1. LaY3In2 [Pmc21, orthorhombic]: DFT (PBEsol) (remark: without LO-TO splitting) ω_max(Γ) 172 cm-1
2. K4H3F [I4/mmm, tetragonal]: SevenNet-0+D3(BJ) (machine-learned potential) (remark: without LO-TO splitting) ω_max(Γ) 615 cm-1
3. TiRhCuSn [F-43m, cubic]: PET-OMat-S (machine-learned potential) (remark: without LO-TO splitting) ω_max(Γ) 205 cm-1
4. BaIr4Ge6 [I-42m]: DFT (PBEsol) (remark: without LO-TO splitting) ω_max(Γ) 288 cm-1
5. MgZrAg [P4/nmm, tetragonal]: DFT (PBEsol) (remark: without LO-TO splitting) ω_max(Γ) 248 cm-1
6. Nb4VGa3 [I4/mcm, tetragonal]: MACE-MPA-0 (machine-learned potential) (remark: without LO-TO splitting) ω_max(Γ) 293 cm-1
7. InGaS2Se [Cmc21, orthorhombic]: rVV10 (remark: without LO-TO splitting) ω_max(Γ) 353 cm-1
8. MgHg2SSe2 [Cmc21]: PET-OMAD-S (machine-learned potential) (remark: without LO-TO splitting) ω_max(Γ) 344 cm-1
9. Ti2Co2Al [P4/mbm]: EAM (force field) (remark: doubtful: it relaxed to a cell whose proportions differ from the given one's by over 8%; without LO-TO splitting) ω_max(Γ) 336 cm-1
10. YSc2Pd4Zn [R-3m, rhombohedral]: DFT (PBEsol) (remark: without LO-TO splitting) ω_max(Γ) 223 cm-1
11. Hf4Ru3Ir [I4/mmm]: PET-OMAD-S (machine-learned potential) (remark: without LO-TO splitting) ω_max(Γ) 197 cm-1
12. SrCo2N2 [I4/mcm, tetragonal]: MACE-MPA-0 (machine-learned potential) (remark: without LO-TO splitting) ω_max(Γ) 704 cm-1
13. HfZrAs2S2 [Imm2]: MACE-MPA-0 (machine-learned potential) (remark: without LO-TO splitting) ω_max(Γ) 305 cm-1
14. MoRu4Al3 [I4/mmm, tetragonal]: MACE-MPA-0 (machine-learned potential) (remark: without LO-TO splitting) ω_max(Γ) 335 cm-1
15. Ba2CdSb2 [Cmc21, orthorhombic]: DFT (PBEsol) (remark: without LO-TO splitting) ω_max(Γ) 139 cm-1
16. InAsO4 (indium arsenate) [I41/amd, tetragonal]: MACE-MPA-0+D3(BJ) (machine-learned potential) (remark: without LO-TO splitting) ω_max(Γ) 862 cm-1